DFT results

* silver palladium fluoride Ag₃PdF₇ (Cm), (100) slab, 2 F termination above F, from the bulk band edges: DFT-r2SCAN EA 6.38 eV
* lithium strontium rhenium nitride LiSr₂ReN₄ (P2₁/m), (102̄) slab, SrN (out of Sr₂N) termination above Sr (out of Sr₂N) and N, from the bulk band edges: DFT-HSE06 EA 0.56 eV
* BaB2S4 (R-3c), (10-14) surface, ending in S over Ba, from the bulk band edges: r2SCAN+rVV10 EA 3.06 eV
* Rb₂B₁₂H₁₂(111) surface (Fm3̄), 3 H termination above Rb, from the bulk band edges: DFT-r2SCAN EA 0.95 eV
* TlNO3-III (Pnma), (100) surface, ending in 2 O over N, from the bulk band edges: DFT-HSE06 EA 3.05 eV
* Mg₆Ge₂Si(013) surface (Immm), 3 Mg termination above Ge₂Si, from the bulk band edges: DFT-HSE06 EA 2.80 eV
* monoclinic Ba₂CoSi₂O₇(110) surface, O termination above O and Si, from the bulk band edges: r2SCAN+U EA 1.35 eV
* MgSO4 (Cmcm), (110) surface, ending in half a plane of Mg over O, from the bulk band edges: DFT-HSE06 EA 0.67 eV